When substitutional P on W sites at the WSi2(110)/TiN(111) interface (tetragonal WSi2, Ti-terminated TiN) (areal solute density 1/0.71 nm⁻², commensurate 4:9 surface cells, θ = 0.2°, ε(TiN) = 1.2%, 0.4%) is calculated with RPBE (remark: not checked against measurements; an idealized interface, with no sites tried inside the TiN), the segregation energy at the most stable site, relative to a substitutional site in bulk WSi2 (negative = favorable segregation) is -3.32 eV.

When P-for-Si substitution at the (112)[1-10] symmetric tilt grain boundary in WSi2 with the C11b structure (substitutional for Si in the GB plane, 0.82 nm² per solute) is calculated with r2SCAN (remark: not checked against measurements; the solute relaxes over 1 Å off that site), the solute segregation energy, referenced to a substitutional site in bulk WSi2 (negative values favour segregation) is -0.91 eV.

We ran RPBE on S substituting for W at the tetragonal WSi2(110)/Ta-terminated WC-type TaN(0001) coincidence interface (areal solute density 1/0.71 nm⁻², commensurate 4:9 surface cells, θ = 0.2°, ε(TaN) = 3.1%, 2.3%) (remark: not checked against measurements; an idealized interface, with no sites tried inside the TaN; the solute relaxes over 1 Å off that site) and found that its segregation energy at the most stable site, relative to a substitutional site in bulk WSi2 (negative = favorable segregation) is -2.97 eV.